Simulation summary

Task: estimate the r²SCAN result for trigonal Sr3Ca2Mg4 [P-3m1] (remark: metallic, and in good metals electrons carry most of the heat).
Answer: B/G 2.18, P-wave velocity VP 3.84 km s⁻¹, sound velocity vT (shear mode) 2.05 km s⁻¹, mean sound velocity vm 2.29 km s⁻¹, Debye temperature 206 K and κph,min 0.40 W m-1 K-1

Task: estimate the r²SCAN result for tetragonal Cs3SiF7 [P4/mbm].
Answer: B/G 2.36, P-wave velocity VP 3.12 km s⁻¹, sound velocity vT (shear mode) 1.63 km s⁻¹, mean sound velocity vm 1.82 km s⁻¹, Debye temperature 203 K and κph,min 0.50 W m-1 K-1

In the lab, GeS2 (amorphous) shows a Debye temperature of 170 K (low-temperature limit).
Q: What does r2SCAN+rVV10 give for orthorhombic germanium disulphide?
A: The B/G is 1.58, the P-wave velocity VP is 3.77 km s⁻¹, the sound velocity vT (shear mode) is 2.21 km s⁻¹, the mean sound velocity vm is 2.45 km s⁻¹, the Debye temperature is 248 K and the κph,min is 0.53 W m-1 K-1.

Q: What does r²SCAN give for tetragonal Ca2YAu2 [P4/mbm] (remark: metallic, and in good metals electrons carry most of the heat)?
A: The B/G is 2.46, the P-wave velocity VP is 3.46 km s⁻¹, the sound velocity vT (shear mode) is 1.78 km s⁻¹, the mean sound velocity vm is 1.99 km s⁻¹, the Debye temperature is 199 K and the κph,min is 0.44 W m-1 K-1.